Computed values

W at the (10-11)[1-210] symmetric tilt grain boundary in hcp Ru, substituting for Ru 1.9 Å from the boundary plane, one solute atom per 0.66 nm² by r2SCAN (remark: this method missed its lab check) => segregation energy relative to a substitutional site in bulk Ru (negative = favorable segregation) -0.02 eV
an O vacancy with added 2 H near the interface of amorphous SiO2 on amorphous InGaZnO4 (model 2), 1.8 Å into the amorphous SiO2 from interface 2 by TASK (remark: one site in one model; shallow levels aren't counted; the passivant doesn't stay bonded at the defect; its depth differs with its charge) => equilibrium charge state for E_F = E_VBM of a-InGaZnO4 4 e, defect charge state with the Fermi level at the conduction band edge of amorphous InGaZnO4 0.00 e
polar o-Hf0.5Zr0.5O2 with 9.38% of the cations replaced by Ni and 4.69% of the O sites left vacant as compensation, stress-free, one quasi-random Zr15Hf14Ni3O61 cell by PBEsol (remark: not checked against measurements; the gap is narrow, which makes responses unsure) => B_H 187 GPa, G_VRH 80 GPa
TiNiAs (Pnma), r2SCAN structure, axes b < a < c by LAK + Boltzmann transport with a constant mean free path (remark: not checked against measurements) => orbital MR (B ⊥ I, Bλ = 100 T nm, three-axis average) 2.4 %, orbital MR (B ⊥ I, Bλ = 1000 T nm, three-axis average) 51 %, longitudinal orbital magnetoresistance Δρ/ρ at Bℓ = 100 T nm, averaged over three axes 1.6 %, longitudinal orbital magnetoresistance Δρ/ρ at Bℓ = 1000 T nm, averaged over three axes 32 %
the fcc Cu(111) / 7 atomic planes of Ta-terminated rock-salt TaN(111) / 3 atomic planes of bcc Ta(110) / fcc Cu(111) junction, listed from the bottom up, matched at 19:13:14:19 surface cells, strained by up to 3.9%, each crystal's close-packed rows turned from the last one's by 10° then 16° then 7°, the two leads aligned by PBEsol + Landauer transport (remark: the same calculation in r2SCAN missed its lab check on sharp joins of pure metals; an idealized interface) => areal resistance 3.19 fΩ m², average electron reflection coefficient 78.0 %, ballistic Landauer conductance per unit area 0.2447 ×10¹⁵ S/m²
gaseous PH2(vinyl)⁺, doublet, cation of: vinylphosphine by ωB97X-D3(BJ) => ZPE 1.639 eV, lowest harmonic vibrational frequency 274 1/cm, maximum harmonic vibrational wavenumber 3269 1/cm
gas-phase reaction TiF4(SMe2) → TiF4 + Me2S by ωB97M(2)//PBE0-D3(BJ) (remark: not checked against measurements) => bond dissociation enthalpy at 298 K 51.8 kJ mol⁻¹
free-standing (001) slab of antipolar orthorhombic (Pbca) HfO2 with 6 cation layers, indexed on a 10.0 × 5.2 × 5.0 Å cell, at +3% biaxial strain, bare by r2SCAN+rVV10 (remark: not checked against measurements) => E_surf (mean of both faces, relative to the equally strained crystal) 2.11 J m⁻², total energy referenced to the zero-strain bulk monoclinic phase (space group P21/c) 722.7 meV per cation, ΔE_bulk of the parent crystal at the same strain vs. the strain-free m-phase (P21/c) 116.4 meV per cation, magnitude of the vacuum potential step across the slab 0.00 eV
AlMe3 adsorbed on hydroxylated tetragonal SrTiO3(001), SrO-ended, with 3.3 OH that bridge two Sr and 3.3 lattice OH per nm², coverage 0.83 per nm², intact by r2SCAN+rVV10 (remark: the real surface's reconstruction is left out; the surface is metastable, as it has a lower form; a bond of the surface opens) => distortion energy of the surface on adsorption 0.53 eV, distortion energy of the adsorbate, E_dist,ads 0.76 eV, adsorbate-surface interaction energy E_int at the adsorbed geometry -3.92 eV, nonlocal dispersion contribution to the adsorption energy -0.46 eV
hydroxyl-covered α-Al2O3(0001) surface bearing 15.3 bridging OH groups nm⁻², reaction O-H* + O-WCl4* → (O)2WCl3* + HCl (later ligand exchange; following O-H* + WCl5 → O-WCl4* + HCl; the grafted W is bonded to one O of the surface), 1.37 nm² cell by r2SCAN+rVV10 => d(W-O) of the new bond, product 1.85 angstrom
InAl7N8 (Cm), interstitial Ar, an ordered alloy by r2SCAN => Bader charge on Ar for defect charge state q = +2 -0.01 e, Bader charge on Ar for defect charge state q = +1 -0.15 e, Bader charge on Ar for defect charge state q = 0 -0.22 e
gas-phase reaction AsMe2(OMe) → AsMe2 + OMe by PBE0-D3(BJ) (remark: not checked against measurements) => bond dissociation enthalpy at 298 K 280.7 kJ mol⁻¹, entropy change of the reaction at 298 K and 1 bar 162 J/(mol K)